HSE06 hybrid DFT run on alpha-quartz silica, point defect H_i, total magnetic moment 0 μB for q = +1 and 1 μB for q = 0 (remark: one charge is never the lowest (negative U); one vibration describes it poorly; from an extrapolated curve; such values missed their lab check) finished: electron–phonon coupling strength (Huang–Rhys factor) in charge state 0, from the geometry of charge state +1 = 110